r2SCAN+rVV10//rev-vdW-DF2 predicts that the elementary step H2* → 2 H* on the Si-terminated (111) surface of NiSi2 bearing 13.0 preadsorbed Ni per nm² (1.15 nm² cell) (remark: not checked against measurements) has a reaction energy (each species adsorbed separately) of 0.13 eV.
RPBE//rev-vdW-DF2 gives the reaction Al(acac)Cl* → AlCl* + acac* on Al/Cu-terminated θ-CuAl2(101) (acac: acetylacetonate) (remark: this method puts whole depositions too far uphill) a reaction energy (each species adsorbed separately) of 0.14 eV.
r2SCAN+rVV10 gives the reaction O-H* + O-AlBr2* → (O)2AlBr* + HBr (later ligand exchange; following O-H* + AlBr3 → O-AlBr2* + HBr; the grafted Al is bonded to one O and one OH of the surface) on amorphous SiO2 surface with an OH density of 4.1 nm⁻² (1.45 nm² cell) (remark: not checked against measurements; one patch of a glass that a learned potential made) a reaction energy (to the separated products, at the best site found) of 1.42 eV.
optB88-vdW//rev-vdW-DF2 predicts that the decomposition of surface-bound CH3OH to surface-bound CH2OH and H on Ru(0001) with 2.9 coadsorbed CH2CHCH2 per nm² (1.02 nm² cell) (remark: not checked against measurements) has a reaction energy (each species adsorbed separately) of -0.03 eV.
r2SCAN on r2SCAN+rVV10 geometries predicts that the reaction Mg-O + HCl → Mg-Cl + H-O of one molecule with one Mg-O bond in a-MgSiO3 (at one 2.1 Å bond picked as typical, with the attacked Mg bonded to 5 O, and the leaving O to 1 Si and 3 Mg at angles of 89°, 94° and 141° to the bond) (remark: the same calculation in r2SCAN+rVV10 missed its lab check on reaction energies; a learned potential made the glass; other bonds change too; the search is unsure in glasses with a metal; the molecule falls apart with no barrier; includes a settling of the glass itself) has a reaction energy (from the free gas and the empty glass, negative if favourable) of 0.22 eV.
RPBE//r2SCAN+rVV10 predicts that the reaction O-H* + AlCl3 → O-AlCl2* + HCl (first ligand exchange) on (-111) surface of monoclinic ZrO2, hydroxylated with 2.3 terminal and 2.3 bridging OH plus 2.3 H2O per nm² (1.33 nm² cell) (remark: not checked against measurements) has a reaction energy (from the separated reactants to the separated products, at the best site found) of -1.21 eV.
optB88-vdW//rev-vdW-DF2 predicts that Ta(N(CH3)2)5(NH3)* ⟶ Ta(N(CH3)2)4(NH3)* + N(CH3)2* at the N-terminated ε-phase TaN(10-11) surface (remark: this method puts whole depositions too far uphill) has a reaction energy (each species adsorbed separately) of -2.94 eV.
optB88-vdW//rev-vdW-DF2 gives the reaction CH3N(CH2)CH2* → CH3N(CH)CH2* + H* on Pt(111) (remark: not checked against measurements) a reaction energy (each species adsorbed separately) of -0.02 eV.
r2SCAN+rVV10//rev-vdW-DF2 predicts that SiH3Cl(ads) → SiH2Cl(ads) + H(ads) on Si-terminated IrSi(011), axes b < a < c, at an Ir precoverage of 19.1 nm⁻² (1.57 nm² cell) (remark: not checked against measurements; it may split as it lands; an adsorbed state may be short-lived) has a reaction energy (each species adsorbed separately) of -2.01 eV.
rev-vdW-DF2 predicts that fluorine loss from adsorbed SiFN(CH3)2 (SiFN(CH3)2* → SiN(CH3)2* + F*) on the Si/Ti-terminated C54-TiSi2(131) slab with bulk axes a < b < c (remark: not checked against measurements) has a reaction energy (each species adsorbed separately) of -0.60 eV.
RPBE//rev-vdW-DF2 gives the reaction H2O* + O* → 2 OH* on Si-terminated NbSi2(10-12) precovered with 13.7 O per nm² (1.53 nm² cell) (remark: not checked against measurements; the surface itself rearranges; the layer rearranges into a lower form than its reference; the layer rearranges into a higher form than its reference, and a lower one may exist; the layer has a lower arrangement that the search missed; may include a further rebuilding of the surface) a reaction energy (each species adsorbed separately) of -2.64 eV.
r2SCAN+rVV10//rev-vdW-DF2 predicts that the reaction SiH3F* → SiH3* + F* on Ni/Si-terminated NiSi(010) (axes b < a < c) (remark: not checked against measurements; a pose with a barely broken bond is lower) has a reaction energy (each species adsorbed separately) of -0.56 eV.